{"formula": "wurtzite AlN", "case": "nearest-neighbor Zn_Al–Ca_Al pair, charge 0, spin 1, about C1 symmetry, nucleus: Al with 4 N at 1.86 to 1.90 Å, 1.9 Å from the atom with the most spin, the higher in isotropic coupling's size of 2 such", "xc": "PBEsol on HSE06 geometries", "²⁷Al C_Q [MHz]": 4.50, "spin density integrated over the atom's Voronoi cell [electrons]": -0.001}
{"formula": "alpha-Al2O3", "case": "nearest-neighbor Mg_Al–Cl_O pair, charge +1, spin 1/2, about C1 symmetry, nucleus: Al with 5 O at 1.77 to 2.02 Å and 1 Cl at 2.26 Å, 2.02 Å from the atom with the most spin", "xc": "PBEsol on HSE06 geometries", "remark": "this charge is never the stable one; the sign means little, as η is near 1", "²⁷Al C_Q [MHz]": -5.35}